Crystal & System & Method & Remark & Segregation energy at the most favorable segregation site, referenced to the lowest-energy bulk W site (negative means segregation is favorable) [eV] \\
\hline
Sn at the Σ3 (111)[1-10] STGB of W (bcc) & 1.44 at/nm² of solute & RPBE & the same calculation in r2SCAN missed its lab check & -1.54 \\